{"formula": "H_i near the a-Al₂O₃/1L-MoS₂ interface", "case": "0.4 Å into the monolayer MoS2 from interface 2, bonded to 1 O at charge +1, bonded to 1 Al at charge -1", "xc": "HSE06+D3(BJ)", "remark": "one site in one model; one charge is only metastable; its depth differs with its charge; this method missed its lab check; includes rebonding", "vertical 0 → +1 transition level above the valence band maximum of monolayer MoS₂ [eV]": 0.74, "relaxation energy after the vertical transition from charge 0 to +1 [eV]": 2.74, "mass-weighted atomic displacement on charge capture or emission, ΔQ (+1/0) [amu^½ Å]": 7.5}
{"formula": "H_i near the a-SiO₂/1L-MoS₂ interface", "case": "0.4 Å into the monolayer MoS2 from interface 1, bonded to 1 O at charge +1, bonded to 1 S at charge -1", "xc": "HSE06+D3(BJ)", "remark": "one site in one model; this method missed its lab check", "vertical 0 → -1 transition level above the valence band maximum of monolayer MoS₂ [eV]": 2.18, "relaxation energy after the vertical transition from charge 0 to -1 [eV]": 0.30, "vertical -1 → 0 transition level above the valence band maximum of monolayer MoS₂ [eV]": 1.67, "relaxation energy after the vertical transition from charge -1 to 0 [eV]": 0.21, "mass-weighted atomic displacement on charge capture or emission, ΔQ (0/-1) [amu^½ Å]": 5.5}